Simulation summary

surface reaction N<sub>2</sub>H<sub>4</sub>* → NH<sub>2</sub>NH* + H* over Ru(0001) in the presence of 2.5 adsorbed acac groups per nm², 1.59 nm² cell, acac: acetylacetonate / harmonic transition-state theory on RPBE//rev-vdW-DF2 (remark: the barrier may be too high, as the path starts above the reactants' lowest state) / log10 of the forward rate coefficient in s⁻¹ at 200 °C: 5.7 / log10 of the forward rate coefficient in s⁻¹ at 300 °C: 7.2 / log10 of the forward rate coefficient in s⁻¹ at 400 °C: 8.3 / log10 of the reverse rate coefficient in s⁻¹ per surface site at 300 °C, for unit coverages of the reacting species: 0.6